HSE06@PBE predicts that AlSe (C2/m, #12) has a computed smallest direct gap of 2.815 eV.